Cl interstitial in amorphous In-Ga-Zn-O (In:Ga:Zn = 5:1:3); DD-PBE0 (remark: a learned potential made the glass; not checked against measurements; a lower hop is often missed; one hop doesn't show how mobile it is); standard deviation across sites of the lowest single-hop activation energy of Cl, charge -1 0.82 eV
fluorine substituting for oxygen in amorphous indium gallium zinc oxide (In:Ga:Zn = 4:1:1); DD-PBE0 (remark: a learned potential made the glass; not checked against measurements; a lower hop is often missed; one hop doesn't show how mobile it is); standard deviation across sites of the lowest single-hop activation energy of F, charge +1 0.56 eV
chlorine substituting for oxygen in amorphous indium gallium zinc oxide (In:Ga:Zn = 2:3:1); HISS (remark: a learned potential made the glass; not checked against measurements; a lower hop is often missed; one hop doesn't show how mobile it is; the sites that gave a value needn't be typical); standard deviation across sites of the lowest single-hop activation energy of Cl, charge +1 0.49 eV
H-occupied O vacancy in amorphous In-Nb oxide with In:Nb = 5:1; HSE06 hybrid DFT (remark: a learned potential made the glass; not checked against measurements); std. dev. over sites of the lowest single-hop barrier, H from metal to hydroxyl, charge +1 0.87 eV; SD over sites of the lowest one-hop barrier, H moving among the metal atoms, q = +1 0.65 eV
O vacancy in amorphous In-Ga-Sn-Zn oxide (In:Ga:Sn:Zn = 2:1:1:2); DD-PBE0 (remark: a learned potential made the glass; not checked against measurements; only 11 of 24 sites gave a value; in r2SCAN it would probably ionise first at most sites; a larger cell would probably lower r2SCAN's barrier at most sites); site-to-site standard deviation of the minimum single-hop vacancy migration barrier, q = 0 0.85 eV
interstitial oxygen in amorphous InGaZnO4; HSE06 (relaxed in HSE06) (remark: a learned potential made the glass; not checked against measurements; it may sooner change its charge at some sites; a lower hop is often missed); standard deviation over sites of the lowest single-hop barrier (charge -2, the spare oxide ion moves on) 0.31 eV
one F atom replacing one O atom in amorphous Ga-Zn oxide (Ga:Zn atomic ratio 2:1); HISS (remark: a learned potential made the glass; not checked against measurements; a lower hop is often missed; one hop doesn't show how mobile it is); standard deviation across sites of the lowest single-hop activation energy of F, charge +1 0.41 eV
interstitial F in amorphous In-Ga-Zn oxide (In:Ga:Zn = 1:3:6); HSE06 (relaxed in HSE06) (remark: a learned potential made the glass; not checked against measurements; a lower hop is often missed; one hop doesn't show how mobile it is); standard deviation across sites of the lowest single-hop activation energy of F, charge -1 0.46 eV